First-principles data

Q: What does optB88-vdW//rev-vdW-DF2 give for *CHC + *O → *C2 + *OH on Ir(211) (remark: not checked against measurements)?
A: The ΔE_rxn (species adsorbed separately) is 0.52 eV.

Task: estimate the RPBE//rev-vdW-DF2 result for the elementary step CH3CH(CH3)CH3* → CH3C(CH3)CH3* + H* on the N-terminated (10-11) surface of ε-phase TaN (remark: not checked against measurements).
Answer: ΔE_rxn (species adsorbed separately) -0.01 eV

Task: estimate the ωB97M-V//r2SCAN+rVV10 with a CCSD(T) cluster correction result for the reaction O-SiH2(NHtBu)* → O-SiH2(NH2)* + Me2C=CH2 (alkene elimination; following O-H* + SiH2(NHtBu)2 → O-SiH2(NHtBu)* + tBuNH2; the grafted Si is bonded to one O of the surface) on SiO2(101) surface (α-cristobalite) bearing 4.9 OH/nm² as single silanols (A = 1.63 nm² per surface cell) (remark: not checked against measurements).
Answer: overall reaction energy, products separated 0.89 eV, ΔE(ads. products), pre-desorption reaction energy 0.59 eV and product desorption energy 0.30 eV

Q: What does RPBE//r2SCAN+rVV10 give for the etch step *Re + *Cl → ReCl(g) (the Re is an adatom, and takes Cl from the terrace) on Re(0001) with 1.0 Cl per nm² on its terrace (1.05 nm² cell) (remark: not checked against measurements)?
A: The reaction energy with the adsorbed products as the final state is -0.64 eV.

Task: estimate the optB88-vdW//rev-vdW-DF2 result for the surface reaction Si2H6* + Cl* → SiH3SiH2* + HCl* on the Si-terminated (112) surface of tetragonal MoSi2 (remark: not checked against measurements).
Answer: ΔE_rxn (species adsorbed separately) 0.66 eV

Q: What does rev-vdW-DF2 on r2SCAN+rVV10 geometries give for the reaction Si-O + HF → Si-F + H-O of one molecule with one Si-O bond in methyl-terminated OSG (SiCOH) with Me/Si = 1.0 (Si22C22O33H66 cell) (avg. over 3 typical bond sites) (remark: the same calculation in r2SCAN+rVV10 missed its lab check on reaction energies; the glass is a bond-switching model)?
A: The product-state energy with the free molecule plus empty glass as the zero of energy (negative = more stable) is -0.31 eV.

Task: estimate the RPBE//rev-vdW-DF2 result for the dissociation of adsorbed CH3NC(CH3)O into adsorbed CH3NC(CH2)O and H on Ru(10-11) (remark: not checked against measurements).
Answer: ΔE_rxn (species adsorbed separately) -0.13 eV

Q: What does RPBE//rev-vdW-DF2 give for NH3* + F* → NH2* + HF* on the Si-terminated C49-TiSi2(021) surface (lattice parameters a < c < b) (remark: not checked against measurements)?
A: The ΔE_rxn (species adsorbed separately) is 0.34 eV.

Task: estimate the RPBE//rev-vdW-DF2 result for the reaction CoH(PF2)* → Co(PF2)* + H* on Al/Co-terminated CoAl(110) (remark: this method puts whole depositions too far uphill).
Answer: ΔE_rxn (species adsorbed separately) -0.11 eV

Task: estimate the RPBE//rev-vdW-DF2 result for the reaction CH2CH(C)O* + O* → CHCH(C)O* + OH* on Rh(211) (remark: not checked against measurements).
Answer: ΔE_rxn (species adsorbed separately) 0.22 eV

Task: estimate the RPBE//rev-vdW-DF2 result for the reaction Ni(CH2CHCH2)(Cp)* + H* → Ni(CH2CHCH2)* + CpH* on Ni/Si-terminated NiSi(010) (axes b < a < c) (remark: this method puts whole depositions too far uphill).
Answer: ΔE_rxn (species adsorbed separately) -2.00 eV

Q: What does rev-vdW-DF2//r2SCAN+rVV10 give for the reaction N-H* + Ru(tmm)(CO)3 → N-Ru(CO)3(tmm·H)* (Ru(tmm)(CO)3 = tricarbonyl(trimethylenemethane)ruthenium) at a full inhibitor layer of butanal (bound by butanal → C4H8O*; 0.9 per nm²) on amorphous Si3N4 with 4.3×10¹⁴ cm⁻² NH2 and 4.3×10¹⁴ cm⁻² NH (A = 1.16 nm² per cell) (remark: not checked against measurements; its edge-sharing tetrahedra may be unusually reactive; one patch of a glass that a learned potential made; the slab has a lower form)?
A: The final-state energy with products adsorbed, relative to reactants at infinite separation is -0.17 eV.

Q: What does optB88-vdW//rev-vdW-DF2 give for the dissociation of adsorbed CH3N(CH3)CHCHN(CH3)CH3 into adsorbed CH3N(CH3)CHCN(CH3)CH3 and H on Co(0001) (remark: not checked against measurements)?
A: The ΔE_rxn (species adsorbed separately) is -0.29 eV.

Task: estimate the optB88-vdW//r2SCAN+rVV10 result for the reaction [C4H12NSi]H* + Hf(NMe2)4 → [C4H12NSi]Hf(NMe2)3* + HNMe2 (Hf(NMe2)4 = tetrakis(dimethylamido)hafnium) at a full inhibitor layer of bis(dimethylamino)dimethylsilane (bound by SiMe2(NMe2)2 + 2 H* → SiC4H13N* + C2H7N; 2.0 per nm²) on a-WO3 with 4.1 OH/nm² (W native oxide model) (A = 1.46 nm² per cell) (remark: not checked against measurements; one patch of a glass that a learned potential made; other bonds change too; the reference layer relaxed to a lower form).
Answer: final-state energy with products adsorbed, relative to reactants at infinite separation -1.54 eV and ΔEr for non-interacting reactants going to non-interacting products -0.42 eV

Q: What does r2SCAN+rVV10//rev-vdW-DF2 give for the reaction Cu(dmap)* → Cu* + dmap* on Al-terminated θ-CuAl2(001) (dmap: 1-dimethylamino-2-propoxide) (remark: this method puts whole depositions too far uphill; the surface itself rearranges)?
A: The ΔE_rxn (species adsorbed separately) is -0.23 eV.

Q: What does RPBE//rev-vdW-DF2 give for the surface reaction SiFN(CH3)2(a) → N(CH3)2(a) + SiF(a) on Si-terminated MnP-structured RhSi(011) (axes b < a < c) (remark: not checked against measurements)?
A: The ΔE_rxn (species adsorbed separately) is 0.28 eV.